DFT results

r2SCAN+rVV10 gives the reaction GeH2(g) + Cl* → GeH2Cl* (insertion in a surface bond) at a surface Ge atom on Cl-covered Ge(111) (1.25 nm² cell) (remark: other bonds change too) an interatomic distance of the newly created Ge-Ge bond in the reaction product of 2.48 Å and a Ge-Cl bond length of the newly formed bond in the product of 2.14 Å.